Computed values

Within HSE06 on r2SCAN geometries, an O atom (bonded to 3 In at 2.09 to 2.16 Å) in amorphous InGaZnO4 of low density (5.24 g/cm³) (defect-free, quenched sample 8) (remark: such values missed their lab check; a learned potential made the glass) is found to have a ¹⁷O NMR quadrupolar coupling parameter C_Q of 5.07 MHz.